DFT results

* dried amorphous SiO₂ substrate with exposed, strained silicon sites and 1.4 × 10¹⁴ free OH groups per cm², Xe atom (in FXe; bonded to F, and to O of the surface) of reacted XeF2 (split into FXe (on O) and F (on Si)), adsorption density 0.69 nm⁻²: r²SCAN on r²SCAN+rVV10 geometries (remark: one small patch, and a learned potential made the glass; the surface is metastable, as it has a lower form; other products may be lower) Bader atomic charge q(Xe) in the electronic ground state 1.14 e